Simulation summary

According to DD-PBE0, amorphous indium gallium zinc oxide (In:Ga:Zn = 1:4:1 in atomic ratio) with interstitial oxygen (at a site where it relaxes in charge state 0 to a peroxide ion, with O–Ga bonds of 1.95 and 2.09 Å on one O and 1.92 and 1.96 Å on the other) (remark: a learned potential made the glass; not checked against measurements, and a related check on crystals missed; a single hole may be bound too weakly; one site in one model) has a defect correlation energy U_eff of -0.28 eV.